LAK run on rhombohedral intermetallic Ti3Ag3Ir2 in R-3m, no. 166 finished: density of electronic states g(E) within roughly 0.2 eV on either side of the Fermi level = 0.848 states/eV per atom
r²SCAN run on hexagonal intermetallic CaHgSn in P6_3/mmc, no. 194, with the lattice vectors of CaZnSn finished: density of electronic states g(E) within roughly 0.2 eV on either side of the Fermi level = 0.237 states/eV per atom
GGA-PBEsol run on tetragonal intermetallic MnMo7 in P4/mmm, no. 123, (100) plane strained biaxially by +1.6%, remaining dimensions unchanged finished: density of electronic states g(E) within roughly 0.2 eV on either side of the Fermi level = 0.848 states/eV per atom, spin polarization near the Fermi level = 32.55 %, maximum spin magnetic moment on a single atom = 2.137 μ_B, mean biaxial stress (tension positive) = 8.435 GPa
vdW-DF-C09 run on trigonal platinum tin molybdenum telluride (PtSnMoTe6) in P3m1, no. 156 finished: density of electronic states g(E) within roughly 0.2 eV on either side of the Fermi level = 0.602 states/eV per atom
rVV10 run on NbMn2Te6 in C2/m finished: density of electronic states g(E) within roughly 0.2 eV on either side of the Fermi level = 0.474 states/eV per atom, spin polarization near the Fermi level = -37.19 %, maximum spin magnetic moment on a single atom = 2.582 μ_B
HSE12 run on Sb2AlNAs2 in P-3m1 finished: density of electronic states g(E) within roughly 0.2 eV on either side of the Fermi level = 0.168 states/eV per atom
GGA-PBEsol run on Ni2PdSn4 in R-3m finished: density of electronic states g(E) within roughly 0.2 eV on either side of the Fermi level = 0.349 states/eV per atom
HSE run on hexagonal scandium oxide (Sc3O) in P6_322, no. 182, (0001) plane strained biaxially by +1.5%, remaining dimensions unchanged finished: density of electronic states g(E) within roughly 0.2 eV on either side of the Fermi level = 0.608 states/eV per atom
WC run on tetragonal samarium tin oxide (SmSnO) in P4/nmm, no. 129 finished: density of electronic states g(E) within roughly 0.2 eV on either side of the Fermi level = 2.696 states/eV per atom, spin polarization near the Fermi level = 85.76 %, maximum spin magnetic moment on a single atom = 5.232 μ_B
OFR2 run on tetragonal lanthanum nickel zinc antimonide (La2Ni3ZnSb4) in P-4m2, no. 115, uniaxial strain ε = +1% along [110] (remark: doubtful: the average over energy may be far from the value at the Fermi level itself, and can even change the other way) finished: density of electronic states g(E) within roughly 0.2 eV on either side of the Fermi level = 0.396 states/eV per atom
HSE run on 1T-PdSe2 in P-3m1, -1% uniaxial strain along [1-100] finished: density of electronic states g(E) within roughly 0.2 eV on either side of the Fermi level = 0.290 states/eV per atom, average band velocity magnitude at EF = 4.831 10⁵ m/s, E(ε) − E(0) = 0.527 meV atom⁻¹, uniaxial stress σ (positive in tension) = -0.951 GPa
HSE run on Pd4AuNiSn4 in Pm (remark: doubtful) finished: density of electronic states g(E) within roughly 0.2 eV on either side of the Fermi level = 0.335 states/eV per atom
OFR2 run on cubic intermetallic IrRu7 in Fm-3m, no. 225, with the lattice vectors of IrNi7 finished: density of electronic states g(E) within roughly 0.2 eV on either side of the Fermi level = 0.710 states/eV per atom
optB88-vdW run on hexagonal intermetallic ZrAgGa in P6_3/mmc, no. 194 finished: density of electronic states g(E) within roughly 0.2 eV on either side of the Fermi level = 0.771 states/eV per atom
OFR2 run on cubic intermetallic ScNi4Cu in F-43m, no. 216 finished: density of electronic states g(E) within roughly 0.2 eV on either side of the Fermi level = 1.033 states/eV per atom
GGA-PBEsol run on tetragonal zirconium gallium silicide (Zr4GaSi) in I422, no. 97, pressure: 3 GPa finished: density of electronic states g(E) within roughly 0.2 eV on either side of the Fermi level = 0.730 states/eV per atom
WC run on cubic potassium rhenium fluoride (KReF6) in Fm-3m, no. 225, uniaxial strain ε = +1% along [110] (remark: doubtful: the average over energy may be far from the value at the Fermi level itself, and can even change the other way) finished: density of electronic states g(E) within roughly 0.2 eV on either side of the Fermi level = 1.032 states/eV per atom
LDA run on orthorhombic zirconium titanium carbide (ZrTi2C3) in Immm, no. 71, sheared by +3.6% between the [100] and [001] axes finished: density of electronic states g(E) within roughly 0.2 eV on either side of the Fermi level = 0.155 states/eV per atom
r2SCAN-L run on Ti5WCo4 in P4/mmm finished: density of electronic states g(E) within roughly 0.2 eV on either side of the Fermi level = 1.038 states/eV per atom
GGA-PBEsol run on cubic metallic silver in Im-3m, no. 229, pressure: 5 GPa finished: density of electronic states g(E) within roughly 0.2 eV on either side of the Fermi level = 0.271 states/eV per atom, average band velocity magnitude at EF = 13.95 10⁵ m/s
EV93 run on cubic intermetallic IrTi7 in Fm-3m, no. 225 finished: density of electronic states g(E) within roughly 0.2 eV on either side of the Fermi level = 1.851 states/eV per atom
r²SCAN run on cubic intermetallic NbPt2 in Fd-3m, no. 227, with the lattice vectors of NbNi2 finished: density of electronic states g(E) within roughly 0.2 eV on either side of the Fermi level = 0.768 states/eV per atom, VRH shear modulus G = 311.2 GPa, Hill-averaged Young's modulus = 825.9 GPa, c11 = 1098 GPa, c12 = 644.1 GPa, c44 = 384.1 GPa
GGA-PBEsol run on orthorhombic intermetallic Cu3In2Bi in Amm2, no. 38, pressure: 5 GPa finished: density of electronic states g(E) within roughly 0.2 eV on either side of the Fermi level = 0.326 states/eV per atom
rSCAN run on trigonal intermetallic Nb2Ti3Cu4 in P-3m1, no. 164, with the lattice vectors of Nb2Ti3Mo4 finished: density of electronic states g(E) within roughly 0.2 eV on either side of the Fermi level = 1.393 states/eV per atom
HSE12s run on monoclinic indium monoantimonide in C2/m, no. 12 finished: density of electronic states g(E) within roughly 0.2 eV on either side of the Fermi level = 0.470 states/eV per atom, average band velocity magnitude at EF = 12.36 10⁵ m/s
optB88-vdW run on tetragonal intermetallic Ca2Cu3AlPb4 in P-4m2, no. 115 finished: density of electronic states g(E) within roughly 0.2 eV on either side of the Fermi level = 0.363 states/eV per atom
GGA-PBEsol run on rhombohedral intermetallic WTaCo3Ir in R3m, no. 160 finished: density of electronic states g(E) within roughly 0.2 eV on either side of the Fermi level = 1.268 states/eV per atom
optB86b-vdW run on tetragonal intermetallic TiZnIn2 in P4/mmm, no. 123 finished: density of electronic states g(E) within roughly 0.2 eV on either side of the Fermi level = 0.349 states/eV per atom, average band velocity magnitude at EF = 5.650 10⁵ m/s
HSE run on tetragonal intermetallic HgPt5Pd2 in I4/mmm, no. 139 finished: density of electronic states g(E) within roughly 0.2 eV on either side of the Fermi level = 0.738 states/eV per atom
LDA run on orthorhombic iridium cobalt palladium silicide (IrCo2PdSi4) in Pmmm, no. 47 finished: density of electronic states g(E) within roughly 0.2 eV on either side of the Fermi level = 0.559 states/eV per atom
GGA-PBEsol run on monoclinic intermetallic PtCoSn in C2/m, no. 12 finished: density of electronic states g(E) within roughly 0.2 eV on either side of the Fermi level = 0.820 states/eV per atom, spin polarization near the Fermi level = -46.01 %, VRH shear modulus G = 60.91 GPa, Hill-averaged Young's modulus = 164.2 GPa, maximum spin magnetic moment on a single atom = 1.123 μ_B, Poisson's ratio νH in the Hill approximation = 0.348
GGA-PBEsol run on tetragonal intermetallic Nb3Ni4 in I4/mmm, no. 139, with the lattice vectors of Nb3Pt4 finished: density of electronic states g(E) within roughly 0.2 eV on either side of the Fermi level = 0.756 states/eV per atom